Computed values

## BaGa2Br6 in R3
r2SCAN+rVV10 results
energy of exfoliation: 9.8 meV Å⁻²
E_exf per atom: 47 meV atom⁻¹
monolayer IP: 7.03 eV
monolayer electron affinity: 3.15 eV

## TiSnO4 in I4_1md, one tin and one titanium atom with their lattice sites swapped, charge: 0
r2SCAN meta-GGA results
energy cost of swapping two nearby atoms: -0.26 eV

## cubic CsGeBr3 (3 1 0) surface, top layer a half layer of CsGeBr, then 2 Br, from the bulk band edges
HSE06 hybrid DFT results
electron affinity χ: 3.34 eV

## AlVO4 (1 0 0) surface in C222_1, top layer Al, then 2 O
r2SCAN meta-GGA results
shift of the outer Al atoms toward the vacuum, relative to the slab midplane: -1.87 Å